Simulation summary

CdZnSi2S6 (R3) / PBEsol / density: 3.844 g/cm³ / mean distance to the nearest neighbour: 2.282 Å / lattice constant a: 6.007 Å / lattice constant c: 17.68 Å / mean distance from the S site to its first shell of neighbours: 2.298 Å
TiTaNbN3 (P3m1), at 10 GPa / PBE / density of states within about 0.2 eV of the Fermi level: 0.401 states/eV per atom
Sc3SnGe (Pm-3m) / PET-OMat-S (machine-learned potential) / lowest optical phonon at the zone centre (negative if imaginary): 47.93 cm⁻¹
In4SbBi3 (Amm2) / PBEsol / volume: 29 Å³/atom
Bi2FeAlO6 (R3), +1% biaxial strain in the (0001) plane / r2SCAN (remark: not the ground state) / lattice constant a: 5.538 Å / lattice constant c: 13.57 Å / density: 8.248 g/cm³ / mean distance to the nearest neighbour: 1.994 Å / shortest distance from Al to its first shell of neighbours: 1.886 Å / longest distance from Al to its first shell of neighbours: 1.991 Å
TaNbN2 (P-3m1), P-3m1 order with 25% unlike pairs / r2SCAN / density of states within about 0.4 eV of the Fermi level: 0.166 states/eV per atom
Ge2SSe (Amm2) / rev-vdW-DF2 / volume: 22 Å³/atom
Y2In2AlN5 (R-3m), +1% biaxial strain in the (0001) plane / PBEsol / hole mass (harmonic mean over directions): 0.635 m_e / energy relative to the unstrained cell: 2.996 meV/atom / mean in-plane stress, positive in tension: 3.866 GPa